Calculated properties

SevenNet-l3i5 (machine-learned potential) gives rhombohedral N1 S1 Sc2 [R-3m, #166] an elastic stiffness c44 of 88.78 GPa, a Poisson's ratio (Hill) of 0.232, a polycrystalline longitudinal elastic wave velocity v_l of 7.618 km/s, a polycrystalline transverse sound velocity of 4.498 km/s and a θ_D from the mean sound velocity of 610.7 K.
HSE06+D3(BJ) gives trigonal Pt3 S8 Zr1 [P-3m1, #164] (on the lattice of Hf3ZrS8) a computed lowest direct bandgap of 1.559 eV.
LDA gives cubic Hg3 Pb1 Se4 [P-43m, #215] a Voigt–Reuss–Hill shear modulus of 4.56 GPa, a Young's modulus (Voigt–Reuss–Hill average) of 13.28 GPa, a frequency of the highest optical mode at Γ in the computed cell of 167.6 cm^-1, a mixing enthalpy with respect to F-43m HgSe and F-43m PbSe of 27.57 meV per atom, a Poisson's ratio (Hill) of 0.456 and a polycrystalline longitudinal elastic wave velocity v_l of 2.708 km/s.
SCAN+rVV10 predicts that trigonal Ca1 S1 Se3 Zn3 [P3m1, #156] (remark: doubtful: the cell isn't fully relaxed) has a ΔH_f of -1.0 eV atom⁻¹.
LDA gives SrTiF6 [R-3] a computed lowest direct bandgap of 4.790 eV.
HSE06 gives Ta3Cr [P4/mmm] (+2% biaxial strain in the (100) plane) (remark: without LO-TO splitting) a highest phonon wavenumber at q = 0 (without LO–TO splitting) of 265 cm^-1.
GGA-PBEsol predicts that rhombohedral Mg5 S1 Se1 Te3 [R3m, #160] (+1.6% uniaxial strain along [0001]) (remark: without LO-TO splitting) has a highest phonon wavenumber at q = 0 (without LO–TO splitting) of 359 cm^-1.
r²SCAN predicts that tetragonal O4 Sn1 Zr1 [I4_1md, #109] has a ΔH_f of -2.7 eV atom⁻¹.
OFR2 gives orthorhombic Ir1 Sn1 [Cmcm, #63] a computed band gap of 0.0 eV.
HSE06 gives orthorhombic Si3 Ti2 [Fdd2, #43] a computed band gap of 0.0 eV.
HSE06 predicts that rhombohedral Al4 As4 Mg1 Se1 [R3m, #160] has a volumetric mass density of 3.602 g cm⁻³, a mean nearest-neighbour (NN) spacing of 2.464 Å, a unit cell dimension a of 4.038 Å, a length of lattice vector c of 50.03 Å and a ⟨d_NN⟩ (Mg site, 4-fold coordination) of 2.568 Å.
HSE06 predicts that tetragonal As2 Sc1 Si2 Zr1 [P4mm, #99] has a lowest q = 0 optical phonon frequency ν_opt (minus sign if imaginary) of 77.54 cm^-1.
PBEsol+D3 predicts that tetragonal In4 N1 P2 Sb1 [P-4m2, #115] has a density of states within about 0.2 eV of the Fermi energy of 0.115 states/eV per atom.
optB86b-vdW predicts that rhombohedral C7 Si4 Ti3 [R3m, #160] (-1% biaxial strain in the (10-10) plane) has a computed lowest direct bandgap of 1.137 eV.
GGA-PBEsol predicts that tetragonal Ba3 Co1 N2 O1 [P4/mmm, #123] (remark: without LO-TO splitting) has a highest phonon wavenumber at q = 0 (without LO–TO splitting) of 787 cm^-1.
GGA-PBEsol gives trigonal Mg3 S5 Te3 Zn5 [P3m1, #156] a θ_D from the mean sound velocity of 259.5 K.